DFT results

tetragonal Y3PdLi2 [No. 123]
functional: DFT (PBEsol)
DOS near EF (about ±0.4 eV): 0.995 states/eV per atom
highest phonon frequency at q = 0 for the cell used in the calculation: 333.1 1/cm